Calculated properties

DFT-r2SCAN run on wurtzite ZnO alloyed with Cd at 8.33% of the cation sites, (0001) film at -3% biaxial strain, one quasi-random Zn44Cd4O48 cell (remark: not checked against measurements) finished: longitudinal acoustic velocity along c (open circuit) = 6.84 km s⁻¹
r2SCAN+rVV10 run on wurtzite Zn0.67Mg0.33O with S on 8.33% of the anion sites, stress-free, one quasi-random Zn32Mg16O44S4 cell (remark: not checked against measurements) finished: longitudinal acoustic velocity along c (open circuit) = 6.81 km s⁻¹
DFT (LDA) run on wurtzite Zn0.67Mg0.33O with silicon substituted on 2.08% of cation sites and a compensating cation-vacancy concentration of 2.08% of cation sites, stress-free, one quasi-random Zn30Mg16SiO48 cell (remark: not checked against measurements) finished: longitudinal acoustic velocity along c (open circuit) = 6.72 km s⁻¹
DFT-r2SCAN run on (Ca, Ge)-codoped w-GaN with Ca on 4.17% and Ge on 4.17% of cation sites, stress-free, one quasi-random Ga44Ca2Ge2N48 cell (remark: not checked against measurements) finished: longitudinal acoustic velocity along c (open circuit) = 7.93 km s⁻¹